Simulation summary

At the PBEsol level, a (001) slab of orthorhombic TaMo in Pmmm, no. 47 (11.4 Å film) shows a mean density of states in a window of roughly ±0.2 eV centred on E_F of 0.759 states/eV per atom.
At the LDA level, Au8Ge in I4/mmm (remark: doubtful) shows a mean density of states in a window of roughly ±0.2 eV centred on E_F of 0.314 states/eV per atom.
At the HSEsol level, a (110) slab of monoclinic YCuSi₃ in P2/m, no. 10 (8.4 Å film) shows a mean density of states in a window of roughly ±0.2 eV centred on E_F of 0.162 states/eV per atom.
At the PBEsol level, a (101̄0) slab of hexagonal Ti₂CuAl₃ in P6₃/mmc, no. 194 (8.9 Å film) shows a mean density of states in a window of roughly ±0.2 eV centred on E_F of 0.919 states/eV per atom, a spin polarisation near the Fermi level of -12.70 % and a largest atomic spin magnetic moment of 0.550 μ_B.
According to vdW-DF3-opt2, a (010) slab of orthorhombic Zr₅In in Cmmm, no. 65 (20.4 Å film) has a mean density of states in a window of roughly ±0.2 eV centred on E_F of 1.374 states/eV per atom.
According to r2SCAN-L, a (100) slab of tetragonal WRhPtNi in I4̄m2, no. 119 (9.5 Å film) has a mean density of states in a window of roughly ±0.2 eV centred on E_F of 1.013 states/eV per atom.
At the r2SCAN+rVV10 level, a (110) slab of L10 NiFe (3.5 Å film) shows a mean density of states in a window of roughly ±0.2 eV centred on E_F of 0.899 states/eV per atom, a spin polarisation near the Fermi level of -73.97 % and a largest atomic spin magnetic moment of 3.127 μ_B.
According to r2SCAN, a (001) slab of tetragonal HfFeGe in I4/mmm, no. 139 (13.1 Å film) has a mean density of states in a window of roughly ±0.2 eV centred on E_F of 0.622 states/eV per atom, a spin polarisation near the Fermi level of -23.93 % and a largest atomic spin magnetic moment of 2.656 μ_B.
At the PBEsol level, a (100) slab of orthorhombic BaCu₂Si in Pmmn, no. 59 (6.2 Å film) shows a mean density of states in a window of roughly ±0.2 eV centred on E_F of 0.584 states/eV per atom.
According to PBEsol, a (112̄0) slab of rhombohedral HfZrCS in R3m, no. 160 (8.4 Å film) has a mean density of states in a window of roughly ±0.2 eV centred on E_F of 0.461 states/eV per atom.
According to BLYP, the (11-20) surface of HfZr2 in P6/mmm (9.9 Å film) has a mean density of states in a window of roughly ±0.2 eV centred on E_F of 1.386 states/eV per atom.
At the PBEsol level, cubic VRu₃ in Pm3̄m, no. 221 shows a mean density of states in a window of roughly ±0.2 eV centred on E_F of 1.158 states/eV per atom, a Fermi-surface average of v_F of 4.466 10⁵ m/s, a Voigt–Reuss–Hill shear modulus of 152.3 GPa, an E_VRH of 391.9 GPa, an elastic tensor component C11 of 441.3 GPa and an elastic tensor component C12 of 239.0 GPa.
At the PBEsol level, the (110) surface of CsCl-type LaAg in Pm-3m (8.0 Å film) shows a mean density of states in a window of roughly ±0.2 eV centred on E_F of 1.260 states/eV per atom.
At the mTASK level, a film with its surfaces parallel to the (100) planes of BaAg₂GaGe (about 9 Å thick (on the ordered crystal's own axes)) shows a mean density of states in a window of roughly ±0.2 eV centred on E_F of 0.518 states/eV per atom.
At the PBEsol level, a (101̄0) slab of hexagonal CaAuAl in P6̄2m, no. 189 (6.2 Å film) (remark: doubtful) shows a mean density of states in a window of roughly ±0.2 eV centred on E_F of 0.544 states/eV per atom.
According to r2SCAN+SOC, a (100) slab of orthorhombic Sc₂Ru₃Al in Cmmm, no. 65 (6.5 Å film) (remark: doubtful) has a mean density of states in a window of roughly ±0.2 eV centred on E_F of 0.932 states/eV per atom.
At the LDA level, tetragonal In₂GaTe₃ in I4/mmm, no. 139 shows a mean density of states in a window of roughly ±0.2 eV centred on E_F of 0.454 states/eV per atom.
At the HSE03 level, a (101̄0) slab of hexagonal La₃AgAl₃Ge₂ in P6̄2m, no. 189 (18.9 Å film) shows a mean density of states in a window of roughly ±0.2 eV centred on E_F of 0.383 states/eV per atom.
According to r2SCAN, a (112̄0) slab of rhombohedral FePt₃Ni₃ in R3m, no. 160 (6.6 Å film) has a mean density of states in a window of roughly ±0.2 eV centred on E_F of 0.850 states/eV per atom, a spin polarisation near the Fermi level of -47.13 % and a largest atomic spin magnetic moment of 3.329 μ_B.
According to HSE12, a (110) slab of tetragonal RhPdZnGa in P4mm, no. 99 (10.7 Å film) has a mean density of states in a window of roughly ±0.2 eV centred on E_F of 0.254 states/eV per atom.
At the HSE06 level, a (101) slab of tetragonal PdAuAl₄ in P4/mmm, no. 123 (6.9 Å film) shows a mean density of states in a window of roughly ±0.2 eV centred on E_F of 0.441 states/eV per atom.
At the PBEsol level, a (101) slab of tetragonal Sr₄Zn in I4/m, no. 87 (11.2 Å film) shows a mean density of states in a window of roughly ±0.2 eV centred on E_F of 1.319 states/eV per atom.
At the PBEsol level, a (112̄0) slab of hexagonal BaZnGe in P6₃/mmc, no. 194 (6.6 Å film) shows a mean density of states in a window of roughly ±0.2 eV centred on E_F of 0.654 states/eV per atom.
According to r2SCAN+rVV10, a (112̄0) slab of trigonal HfV₃In₂C₂ in P3m1, no. 156 (7.6 Å film) has a mean density of states in a window of roughly ±0.2 eV centred on E_F of 0.603 states/eV per atom.
According to vdW-DF-cx, a (112̄0) slab of rhombohedral La₂IrAg in R3̄m, no. 166 (8.4 Å film) has a mean density of states in a window of roughly ±0.2 eV centred on E_F of 0.515 states/eV per atom.
According to r2SCAN+rVV10, the (001) surface of Sc2Ni6Si in C2/m (10.7 Å film) has a mean density of states in a window of roughly ±0.2 eV centred on E_F of 0.571 states/eV per atom.
According to PBEsol, a (100) slab of orthorhombic CoNi₃Cu₂ in Pmn2₁, no. 31 (3.7 Å film) has a mean density of states in a window of roughly ±0.2 eV centred on E_F of 1.286 states/eV per atom and a largest atomic spin magnetic moment of 1.958 μ_B.
At the PBEsol+SOC level, the (110) surface of MnFe2Ni in P4mm (3.4 Å film) shows a mean density of states in a window of roughly ±0.2 eV centred on E_F of 1.241 states/eV per atom, a largest atomic spin magnetic moment of 3.562 μ_B and a maximum magnitude of the site-projected orbital moment of 0.066 μ_B.
At the HISS level, a (111) slab of cubic Mg₂Sc₆N in Fm3̄m, no. 225 (15.7 Å film) shows a mean density of states in a window of roughly ±0.2 eV centred on E_F of 0.609 states/eV per atom.
According to HSE06, a (100) slab of tetragonal ZrTi₂In₅ in I4/mmm, no. 139 (4.3 Å film) has a mean density of states in a window of roughly ±0.2 eV centred on E_F of 0.988 states/eV per atom.
At the TASK level, the (100) surface of SrPdNiSb2 in P4/nmm (9.0 Å film) shows a mean density of states in a window of roughly ±0.2 eV centred on E_F of 0.441 states/eV per atom.
According to PBEsol, a (311) slab of cubic CrRh₃ in Pm3̄m, no. 221 (4.5 Å film) has a mean density of states in a window of roughly ±0.2 eV centred on E_F of 1.225 states/eV per atom, a spin polarisation near the Fermi level of 20.04 % and a largest atomic spin magnetic moment of 0.917 μ_B.